Compound; Symmetry; System; Method; Mean atomic volume [Å³/atom]
Br2 Cd1 I2 Zn1; Pmm2, #25; -; PBE+D3(BJ); 34.1
Cd1 Mg1 O6 Sn2; R3, #146; -1.2% biaxial strain in the (11-20) plane; MACE-MPA-0 (machine-learned potential); 12.3